Task: estimate the hybrid DFT (HSE06) result for In2CoNiSb2 in R3m ((10-10) plane strained biaxially by -1%).
Answer: density of states within about 0.2 eV of the Fermi energy 0.221 states/eV per atom, strain energy Es 1.719 meV per atom and mean in-plane stress σ∥ (positive = tensile) -1.446 GPa

Task: estimate the HSE12 result for ordered Ca2Sb0.5As0.5 in P4/mmm.
Answer: density of states within about 0.2 eV of the Fermi energy 0.331 states/eV per atom, isotropic shear modulus μ (Hill approximation) 24.21 GPa, Young's modulus (Voigt–Reuss–Hill average) 60.25 GPa, elastic constant C11 69.90 GPa, elastic constant C12 34.51 GPa and elastic constant C13 13.53 GPa

Task: estimate the hybrid DFT (HSE06) result for Nb2CSb MAX phase in P6_3/mmc.
Answer: density of states within about 0.2 eV of the Fermi energy 0.406 states/eV per atom

Q: What does DFT (LDA) give for Nb2V3Al in R-3m ((11-20) plane strained biaxially by -1.2%)?
A: The density of states within about 0.2 eV of the Fermi energy is 1.060 states/eV per atom.

Q: What does DFT (r2SCAN) give for MoCo in P4/mmm ((001) plane strained biaxially by +1%)?
A: The density of states within about 0.2 eV of the Fermi energy is 0.581 states/eV per atom, the Fermi velocity averaged over the Fermi surface is 5.724 10⁵ m/s, the strain energy Es is 3.858 meV per atom and the mean in-plane stress σ∥ (positive = tensile) is 4.683 GPa.

Task: estimate the DFT (r2SCAN) result for HfZr2N in C2 (-0.5% [100] uniaxial strain).
Answer: density of states within about 0.2 eV of the Fermi energy 0.443 states/eV per atom, strain energy Es 0.237 meV per atom and σ_uniaxial (tensile > 0) -0.878 GPa

Task: estimate the hybrid DFT (HSE06) result for BaReN3 in Cmcm.
Answer: density of states within about 0.2 eV of the Fermi energy 0.251 states/eV per atom

Task: estimate the DFT (PBEsol) result for Y2C electride in R-3m ((0001) plane strained biaxially by +1.6%).
Answer: density of states within about 0.2 eV of the Fermi energy 0.977 states/eV per atom, Fermi velocity averaged over the Fermi surface 2.107 10⁵ m/s, strain energy Es 6.566 meV per atom and mean in-plane stress σ∥ (positive = tensile) 2.842 GPa

Q: What does OFR2 give for ZrVB4 in P6/mmm (using the TaVB4 cell parameters)?
A: The density of states within about 0.2 eV of the Fermi energy is 0.289 states/eV per atom.

Task: estimate the mBEEF result for Y3Au2Ga in P4/mmm.
Answer: density of states within about 0.2 eV of the Fermi energy 0.527 states/eV per atom

Task: estimate the DFT (r2SCAN) result for W2Ag in Fmmm.
Answer: density of states within about 0.2 eV of the Fermi energy 0.663 states/eV per atom and Fermi velocity averaged over the Fermi surface 5.336 10⁵ m/s

Q: What does rev-vdW-DF2 give for TiCuZnAl in F-43m (on the lattice of TiPdZnAl)?
A: The density of states within about 0.2 eV of the Fermi energy is 0.584 states/eV per atom and the Fermi velocity averaged over the Fermi surface is 3.149 10⁵ m/s.

Task: estimate the DFT (PBEsol) result for ordered Sr0.5Ca0.5Ir2Ge2 in Cmmm ((001) plane strained biaxially by +1.5%).
Answer: density of states within about 0.2 eV of the Fermi energy 0.275 states/eV per atom, strain energy Es 6.269 meV per atom and mean in-plane stress σ∥ (positive = tensile) 3.593 GPa

Task: estimate the WC result for Sc2HfTe4 in Cmmm.
Answer: density of states within about 0.2 eV of the Fermi energy 0.612 states/eV per atom

Q: What does HSEsol give for ScRhPtAu in Pmmm?
A: The density of states within about 0.2 eV of the Fermi energy is 0.537 states/eV per atom and the Fermi velocity averaged over the Fermi surface is 4.601 10⁵ m/s.

Q: What does DFT (r2SCAN) give for Ag3Te2 in P4mm?
A: The density of states within about 0.2 eV of the Fermi energy is 0.501 states/eV per atom, the direction-averaged ωp is 3.277 eV, the in-plane Drude plasma frequency is 3.541 eV, the intraband plasma frequency ωp (E ∥ c) is 2.672 eV, the ⟨ρλ⟩ (orientational average) is 24.49 10⁻¹⁶ Ω m² and the ρ0λ within the basal plane is 21.99 10⁻¹⁶ Ω m².

Task: estimate the HISS result for ordered Ti1.5Hf0.5In in P4/mmm.
Answer: density of states within about 0.2 eV of the Fermi energy 0.566 states/eV per atom

Q: What does DFT (r2SCAN) give for Sc6Al2CO in Fm-3m?
A: The density of states within about 0.2 eV of the Fermi energy is 0.483 states/eV per atom.

Q: What does BLYP give for PtGe in P4/nmm?
A: The density of states within about 0.2 eV of the Fermi energy is 0.288 states/eV per atom.

Q: What does hybrid DFT (HSE06) give for Ta2WIr in Fm-3m (remark: doubtful)?
A: The density of states within about 0.2 eV of the Fermi energy is 0.560 states/eV per atom and the Fermi velocity averaged over the Fermi surface is 5.035 10⁵ m/s.

Task: estimate the DFT (LDA) result for LaPdCuZn in R3m (-2.4% biaxial strain in the (11-20) plane).
Answer: density of states within about 0.2 eV of the Fermi energy 0.591 states/eV per atom and Fermi velocity averaged over the Fermi surface 4.872 10⁵ m/s

Q: What does DFT (r2SCAN) give for Ga3AlAs2Bi2 in Cmm2?
A: The density of states within about 0.2 eV of the Fermi energy is 0.017 states/eV per atom.

Task: estimate the HISS result for Rh2Ga2Ge in P-3m1.
Answer: density of states within about 0.2 eV of the Fermi energy 0.309 states/eV per atom

Task: estimate the DFT (LDA) result for TiCu3S4 in P-43m (remark: doubtful: the average over energy may be far from the value at the Fermi level itself, and can even change the other way).
Answer: density of states within about 0.2 eV of the Fermi energy 0.922 states/eV per atom

Task: estimate the AM05 result for Sc2Zn3Ge in R-3m.
Answer: density of states within about 0.2 eV of the Fermi energy 0.719 states/eV per atom

Task: estimate the rSCAN result for VRu3 in Pm-3m.
Answer: density of states within about 0.2 eV of the Fermi energy 1.095 states/eV per atom and Fermi velocity averaged over the Fermi surface 4.524 10⁵ m/s

Q: What does hybrid DFT (HSE06) give for PdNiIn2 in P4/mmm?
A: The density of states within about 0.2 eV of the Fermi energy is 0.295 states/eV per atom and the Fermi velocity averaged over the Fermi surface is 10.11 10⁵ m/s.

Task: estimate the DFT (r2SCAN) result for BaTaP2 in R-3m.
Answer: density of states within about 0.2 eV of the Fermi energy 0.548 states/eV per atom and Fermi velocity averaged over the Fermi surface 4.356 10⁵ m/s

Task: estimate the DFT (r2SCAN) result for Ti3Pd in I4/mmm (remark: doubtful: the average over energy may be far from the value at the Fermi level itself, and can even change the other way).
Answer: density of states within about 0.2 eV of the Fermi energy 1.442 states/eV per atom

Task: estimate the hybrid DFT (HSE06) result for FeCo3Pt2 in P2/m.
Answer: density of states within about 0.2 eV of the Fermi energy 0.222 states/eV per atom, DOS spin polarization near EF -26.48 % and largest local magnetic moment (spin contribution) 3.392 Bohr magnetons

Task: estimate the DFT (r2SCAN) result for Sr2PdAg in R3m.
Answer: density of states within about 0.2 eV of the Fermi energy 0.618 states/eV per atom and Fermi velocity averaged over the Fermi surface 5.100 10⁵ m/s

Q: What does MS-B86bl give for Ta3Si in Pm-3m?
A: The density of states within about 0.2 eV of the Fermi energy is 0.959 states/eV per atom and the Fermi velocity averaged over the Fermi surface is 3.149 10⁵ m/s.